DFT results

[r2SCAN] elemental silicon [Fd3̄m, No. 227], Si-site Te impurity at the 90-degree Shockley partial dislocation, Burgers vector 1/6⟨112⟩, line along ⟨110⟩, glide plane (111), core structure: glide set, with the single-period reconstruction, one defect per 15.4 Å of line: distance from Te to its nearest atom (in the bulk, charge +2) = 2.63 Å, Löwdin charge of Te (in the bulk, charge +2) = 0.43 e